DFT results

crystal & symmetry & functional & formation energy from the elements [eV per atom] \\
\hline
Li$_{3}$Yb$_{3}$BiSb$_{2}$ & P$\bar{6}$2m & r2SCAN & -1.01 \\